DFT results

## LaAuAs (11-20) surface (space group #194), 4.4 Å film
HSE06 results
remark: doubtful: it includes the strain energy of another functional's geometry
surface energy: 0.87 J/m2

## MgPb2Sn2S5 (space group R3m), (11-20) surface, 8.0 Å film
HSE06 results
surface energy: 0.10 J/m2